First-principles data

- benitoite-type BaTiGe₃O₉: r²SCAN+rVV10 net spin moment 0.0 μB/atom
- silver tetrafluoroaurate (space group P4/mbm): r²SCAN+rVV10 net spin moment 0.0 μB/atom
- B3AsSe6 (space group Pa-3): r2SCAN meta-GGA net spin moment 0.0 μB/atom
- KPd₃In₂ (space group P6/mmm): DFT (PBEsol) net spin moment 0.0 μB/atom